Computed values

Within PBE0-D3(BJ)/SMD//B3LYP-D4, the aqueous cleavage of the In-O bond of In(OH)2(H2O)-OSn(OH)3 (a cluster model of an oxide of In, Ga, Zn or Sn, such as IGZO or ITO) by HF2⁻ (3 further explicit waters, etchant at 1 mol/L, an alternative to the lowest path found, a path on which the metal first binds the new group) (remark: this method missed its lab check; the metal has fewer neighbors than in many solids, so may react far more easily than its film; the metal may hold too few waters; ωB97M-V's barriers on metals are below measured ones; forms with a further bridge, which can be much lower, were left out) is found to have a Gibbs energy barrier at 25 °C (largest rise from the reactants or any minimum reached first) of 52.1 kJ/mol.
Within optB88-vdW//rev-vdW-DF2, Si2H6(ads) → 2 SiH3(ads) on Mo3Si(110) (Si-terminated) with a preadsorbed I coverage of 5.9 nm⁻² (lateral cell area: 1.35 nm²) (remark: the same calculation in rev-vdW-DF2 missed its lab check on clean surfaces' barriers; the layer rearranges into a higher form than its reference, and a lower one may exist) is found to have an energy of the transition state relative to the gas-phase reactant of 1.61 eV.
Within HSE06, Hf on Si's site near the interface of HfO2 on Si(001) (2.7 Å into the Si from interface 2, the lower (001) face of Si against HfO2, at a site bonded to 4 Si) (remark: one site in one model; one charge is only metastable; not converged with the cell's size) is found to have a transition level above valence band of amorphous HfO2 (0/-1) of 4.18 eV and a transition level below conduction band of amorphous HfO2 (0/-1) of 1.37 eV.
an intermediate of the gas-phase ligand exchange GaHF2 + BH3 → GaH2F + BH2F (singlet, with both the old and the new bonds) was studied in PBE0-D3(BJ)//ωB97X-D3(BJ) (remark: not checked against measurements), where its enthalpy at 298 K relative to the separated reactants equals -109.0 kJ/mol.
Within LAK on r2SCAN geometries, an O atom (bonded to 1 In and 3 Zn; 2.74 Å from the defect) at interstitial H (charge -1; as H on metal; nearest metals Ga at 1.6 Å, In at 1.9 Å, Zn at 2.7 Å, Zn at 3.0 Å and Ga at 3.2 Å) in amorphous multicomponent oxide with In, Ga and Zn cations in a mole ratio of 2:1:3 (remark: such values missed their lab check; a learned potential made the glass; usually not the lowest form at this charge) is found to have a quadrupole coupling C_Q of ¹⁷O of 2.09 MHz.
Tin incorporated on the arsenic sublattice (Sn_As) in zinc-blende GaAs (charge 0, spin 1/2, about C1 symmetry, nucleus: Sn with 4 Ga at 2.54 to 2.65 Å, part of the defect and with the most spin) was studied in PBEsol on HSE06 geometries (remark: probably depends on the cell's size; sensitive to the k-mesh; rough, as it's sensitive to the k-mesh; the isotropic part lacks core polarization), where its isotropic ¹¹⁹Sn hyperfine coupling a equals 31.8 MHz and its axial ¹¹⁹Sn hyperfine coupling b (A∥ = a + 2b) equals -153 MHz.
Within transition-state theory on HSE06//r2SCAN+rVV10 with r2SCAN+rVV10's prefactor, an isolated Re adatom on the bare GaN(10-10) surface (remark: the same calculation in r2SCAN+rVV10 missed its lab check on barriers; the adatom is metastable, as it's lower once it enters or rearranges the surface; assumes that the spin changes freely along the path) is found to have a rate per path of hopping in the easiest direction (25 °C) of 140000 s⁻¹, a rate per path of hopping in the easiest direction (100 °C) of 5e+06 s⁻¹, a rate per path of hopping in the easiest direction (250 °C) of 2.9e+08 s⁻¹ and a rate per path of hopping in the easiest direction (400 °C) of 2.8e+09 s⁻¹.
The ligand transfer Cl* + HCOOH → HCOO* + HCl, which hands HCOO to a top Hf atom (originally bonded to 4 O and 3 Cl) on chlorinated monoclinic HfO2(-111), with 9.2 Cl per nm² (1.31 nm² cell) was studied in r2SCAN+rVV10 (remark: this method missed its lab check on barriers; a far lower form of the product probably exists; a lower path may exist; includes the strain of a crowded layer), where its reverse barrier (from the adsorbed products) equals 0.23 eV.
arsenic-doped diamond (Fd-3m, 1.56% of C sites substituted, 2.8×10²¹ cm⁻³) (regularly spaced neutral dopants, constrained to the pristine r2SCAN cell, no SO coupling) was studied in TASK on r2SCAN geometries (remark: the same calculation in HSE06 missed its lab check; the Fermi level is uncertain), where its Fermi level above the valence band edge equals 4.518 eV.
Within r2SCAN on r2SCAN+rVV10 geometries, reacted W(CO)6 (split into C6O5W (on Si and Ti) and O (on Si and Ti)) on clean C54 TiSi2(001) surface (at a coverage of 0.64/nm²) (remark: the thin slab distorts; the surface is metastable, as it has a lower form; other products may be lower) is found to have a work function with the adsorbate of 4.35 eV.
Within ωB97X-D3(BJ), the gas-phase abstraction Pt(CH3)2(cod) + NH2 → Pt(CH2)(CH3)(cod) + NH3 (cod: 1,5-cyclooctadiene) is found to have a Hirshfeld charge on the Pt in the first product of 0.35 e, a N-H distance (new bond in the second product) of 1.01 Å, a N-H Mayer bond order (new bond in the second product) of 1.00 and a Hirshfeld charge on the N in the second product of -0.33 e.
Rh substituting for one Si atom at a depth of 4.9 Å in Ni/Si-terminated NiSi(111) (lattice constants ordered b < a < c) was studied in rev-vdW-DF2, where its height of Rh above the clean surface's top atoms equals -4.56 Å, its displacement of Rh from the lattice site equals 0.47 Å, its distance from Rh to the nearest Si equals 2.44 Å, its distance from Rh to the nearest Ni equals 2.48 Å, its Bader charge of Rh equals -0.44 e and its largest displacement of a host atom equals 0.57 Å.
the aqueous conversion of [Mg(C2O4)(OH)(H2O)3]⁻ (octahedral, singlet, ligand bound by 2 carboxyl O) to [Mg(C2O4)(OH)(H2O)2]⁻ (trigonal bipyramidal, singlet, ligand bound by 2 carboxyl O) (balanced by liquid water; ligand, in any protonation state: oxalate) was studied in r2SCAN-D4/SMD//B3LYP-D4 with no outer waters (remark: not checked against measurements), where its standard Gibbs energy change at 25 °C equals 2.9 kJ/mol.
Within optB86b-vdW, the van der Waals bilayer of monolayer H-MoTe2 on polar monolayer CuBiP2S6 (√3×√3 on 1×1 cells, rotated by 30°, the polar layer strained to fit, the polar layer's dipole away from H-MoTe2, which lies on its side without the Cu) (remark: not checked against measurements) is found to have an electrostatic potential step (vacuum above minus below) of -0.231 V.
A Cl atom (in Cl2Nb; bonded to Nb, and to Mo of the surface; one of 2 alike) of reacted NbCl5 (split into Cl2Nb (on Mo) and 3 × Cl (on Mo)) on bare Mo(110) (coverage 0.89 per nm²) was studied in r2SCAN+rVV10 (remark: other products may be lower), where its bond length Cl-Nb equals 2.40 Å, its bond length Cl-Mo (to the surface) equals 2.60 Å and its height above the adsorbate-free surface's top heavy atom equals 2.7 Å.
Within HSE06 (relaxed in HSE06), self-trapped holes (a peroxide at charge +2) in amorphous Ga-Zn oxide (Ga:Zn = 1:1) (on atoms within a few Å of an O site at the top of the valence band, originally bonded to Ga at 1.99 Å, Zn at 2.00 Å, Zn at 2.04 Å, Ga at 2.05 Å, Fermi level at the conduction band minimum, against the perfect film) (remark: a learned potential made the glass; not checked against measurements, and a related check on crystals missed; one site in one model) is found to have a formation energy (charge +2) of 4.01 eV.
the bond scission step IrCl(CO)3* → Ir(CO)3* + Cl* on the Al/Ir-terminated (110) facet of IrAl at an initial coverage of 7.8 H* per nm² (lateral cell area: 1.02 nm²) was studied in harmonic transition-state theory on r2SCAN+rVV10//rev-vdW-DF2 (remark: the same calculation in rev-vdW-DF2 missed its lab check on clean surfaces' barriers; may be too fast, as any rise to the separated fragments isn't counted), where its log10 of the reaction probability per collision from the gas (300 °C, if the layer doesn't block it) equals 0.0.
Within rev-vdW-DF2, the band of the symmetric N-H stretch of weakly hydrogen-bonded NH2 bonded to Al (4 modes per cell) at the reacting site before the step N-H* + Hf(NMe2)4 → N-Hf(NMe2)3* + HNMe2 on AlN(10-10), with one NH2 on each top Al and one H on each top N (0.9 nm² cell) (remark: not checked against measurements) is found to have an infrared intensity (per cell, field normal to the surface) of 0.8 km/mol.
An O atom (bonded to 4 In; 3.87 Å from the defect) at an O vacancy (charge 0; the missing O was bonded to 3 In; nearest metals In at 1.7 Å, In at 2.3 Å, In at 2.5 Å, In at 3.0 Å and In at 3.2 Å) in amorphous In-Zn oxide (In:Zn = 2:1) was studied in LAK on r2SCAN geometries (remark: such values missed their lab check; a learned potential made the glass; the structure isn't a minimum in HSE06), where its quadrupole coupling C_Q of ¹⁷O equals 2.69 MHz.
the formation of Hhfac* and CH3O* from hfac* and CH3OH* on Ir(100) (Hhfac: hexafluoroacetylacetone (enol), hfac: hexafluoroacetylacetonate) was studied in RPBE//rev-vdW-DF2, where its activation barrier from the separately adsorbed reactants equals 0.83 eV.
Within r2SCAN, an In atom (bonded to 4 O; 3.17 Å from the defect) at an O vacancy with one H 3.1 Å away (charge -1; as H on metal; the missing O was bonded to 1 In, 2 Ga and 1 Zn; the metals nearest to the vacant site are Zn at 1.6 Å, In at 2.0 Å, Ga at 2.3 Å, In at 3.2 Å and Ga at 3.4 Å) in InGaZnO4 in a low-density amorphous state at 5.24 g/cm³ (remark: not checked against measurements; a learned potential made the glass; it may ionize in a larger cell; metals trap two of the electrons, and in HSE06 such forms are almost never as stable as charge +1; without the cell's charged background, about 0.2 eV higher per unit of positive charge; with the core hole its sign may differ) is found to have an initial-state In 1s binding-energy shift (relative to its element's mean in the defect-free film) of 0.34 eV and an initial-state In 1s binding-energy shift (relative to the same atom without the defect) of 0.17 eV.
Pt adatom on graphene, biaxial tensile strain ε = 1.5%, single-adatom limit was studied in transition-state theory on r2SCAN+rVV10 (remark: this method missed its lab check on barriers), where its rate per path of hopping in the easiest direction (25 °C) equals 2.2e+09 s⁻¹, its rate per path of hopping in the easiest direction (100 °C) equals 8.7e+09 s⁻¹, its rate per path of hopping in the easiest direction (250 °C) equals 4.2e+10 s⁻¹ and its rate per path of hopping in the easiest direction (400 °C) equals 9.9e+10 s⁻¹.
B on C's site next to Ge on Si's site in 4H-SiC [P63mc] (4H polytype, charge 0, spin 1/2, on the hexagonal site of Si and the quasi-cubic site of C, about C1 symmetry, nucleus: Si with 3 C at 1.87 to 1.90 Å and 1 B at 1.98 Å, 1.98 Å from the atom with the most spin) was studied in HSE06 (remark: the isotropic part lacks core polarization), where its isotropic ²⁹Si hyperfine coupling a equals -21.2 MHz and its axial ²⁹Si hyperfine coupling b (A∥ = a + 2b) equals -19.5 MHz.
A tungsten–scandium defect pair (W_Hf–Sc_Hf) in ordered Hf0.5Zr0.5O2 [Pc] (chemically ordered alloy, most stable configuration at every charge state) was studied in HSE06 (remark: the supercell may bias an open shell's anisotropy; its two charges lie on unlike sites or axes; not checked against measurements), where its transition level above the valence band top at a hydrostatic volume change of -1.5% (+1/0) equals 3.264 eV, its transition level above the valence band top at a hydrostatic volume change of +1.5% (+1/0) equals 3.279 eV, its transition level above the valence band top at -2% biaxial strain in the (001) plane (+1/0) equals 3.246 eV, its transition level above the valence band top at -1% strain under uniaxial stress along [100] (+1/0) equals 3.224 eV and its transition level above the valence band top at +1% strain under uniaxial stress along [100] (+1/0) equals 3.309 eV.